Simulation summary

| Formula | Symmetry | Method | Remark | Mixing enthalpy with respect to R3 Rb3BiF6 and R3 K3BiF6 [meV/atom] |
|---|---|---|---|---|
| K2RbBiF6 | R3 | HSE06 | doubtful: it includes the strain energy of another functional's geometry | 0.506 |
| KRb2BiF6 | R3 | HISS | doubtful: it includes the strain energy of another functional's geometry | 0.968 |